DFT results

Compound & Symmetry & System & Theory & Remark & Lattice thermal conductivity at 200 K [W/(m K)] & Lattice thermal conductivity at 400 K [W/(m K)] & Lattice thermal conductivity at 600 K [W/(m K)] \\
\hline
4H-silicon carbide & - & substitutional gallium on the carbon site, 4H, on C(h), q = 0, 2S = 1, n$_{def}$ = 1 × 10^20 cm^-3, directional average & HSE06 (partly with r²SCAN force constants) + T-matrix and Boltzmann transport & the same calculation in r2SCAN missed its lab check; leaves out scattering by the defect's spin or reorientation; rough, as its electronic state depends on the k-points & 174 & 96.2 & 71.6 \\
β-gallium(III) oxide & C2/m & substitutional potassium on the gallium site, octahedrally coordinated Ga site, q = -2, defect density 1e20 cm⁻³, without phonon-carrier scattering, orientation-averaged & r²SCAN + T-matrix and Boltzmann transport & this method missed its lab check on dopants that give free carriers; the defect's scattering is probably a little low & 21.4 & 11.0 & 7.55 \\